First-principles data

Within r²SCAN, Zr3Sn (Pm-3m) is found to have a states at the Fermi level per eV per atom of its element (Zr 4d) of 1.07, a states at the Fermi level per eV per atom of its element (Sn 5s) of 0.017 and a states at the Fermi level per eV per atom of its element (Sn 5p) of 0.35.
Within r²SCAN, Al3Ca2Si4 (No. 36) is found to have a resistivity times mean free path along worst axis of 39.6 ×10⁻¹⁶ Ω m².
HfN4ScTi2 (No. 10) was studied in r²SCAN (remark: metallic, and in good metals electrons carry most of the heat), where its electronic thermal conductivity by Wiedemann Franz at 300 K equals 35 W/(m K), its bulk over shear modulus equals 1.42, its longitudinal sound speed equals 8.30 km/s, its transverse sound speed equals 5.00 km/s, its mean sound speed equals 5.53 km/s, its Debye temperature equals 753 K and its minimum lattice thermal conductivity equals 2.1 W/(m K).
Cl3NRa3 (No. 12) was studied in r2SCAN+rVV10, where its volume equals 34.8 Å³/atom.
Within r²SCAN, O7Tl2U2 (No. 74) is found to have a volume of 17.6 Å³/atom.
CdCuF6K (No. 74) was studied in r²SCAN, where its energy above hull equals 14 meV/atom, its cohesive energy equals 3.52 eV/atom and its density equals 4.23 g/cm³.
P2Sc6Se3Si (No. 12) was studied in r²SCAN, where its reflectance (450 nm) equals 32 %, its reflectance (550 nm) equals 35 %, its reflectance (633 nm) equals 37 % and its reflectance (650 nm) equals 37 %.
Within r²SCAN, Cu2IrMg3Y3 (No. 189) is found to have an elastic constant (C11) of 97.2 GPa, an elastic constant (C12) of 56.1 GPa, an elastic constant (C13) of 57.0 GPa, an elastic constant (C33) of 93.8 GPa and an elastic constant (C44) of 30.3 GPa.
GePd6SbSr2 (No. 12) was studied in r²SCAN, where its colour CIELAB (L*) equals 76, its colour CIELAB (a*) equals 0.00, its colour CIELAB (b*) equals -1 and its colour CIELAB (C*) equals 1.
In experiments on GeO2 (amorphous), the optical gap is 5.6 eV (absorption edge, fused glass). Within r²SCAN, GeO2 (No. 15) is found to have a theoretical band gap of 3.94 eV.
YZrPd2 (P4/mmm) was studied in r²SCAN, where its colour CIELAB (L*) equals 76, its colour CIELAB (a*) equals -2, its colour CIELAB (b*) equals 23 and its colour CIELAB (C*) equals 23.
Within r²SCAN, Ba2GeZn (No. 11) is found to have a wavelength (dip in reflectance) of 550 nm and a reflectance (dip in reflectance) of 39 %.
Within r²SCAN, ordered NiGa0.2Al0.8 (No. 123) is found to have a formation energy of -0.61 eV/atom.
Within r²SCAN, Al4Ca2Ga3Ge (No. 115) is found to have a theoretical band gap of 0.00 eV.
Ba2O11Te2V2 (No. 11) was studied in HSE, where its theoretical band gap equals 4.58 eV.
Within r²SCAN, O7Tl4V2 (No. 164) is found to have an electron density of states mass of 3.7 m_e, an effective density of conduction states at 300 K of 1.8e+20 per cm³, a distance to the next conduction band of 0.00 eV, a hole mass of 0.70 m_e, a hole density of states mass of 0.71 m_e and an effective density of valence states at 300 K of 1.5e+19 per cm³.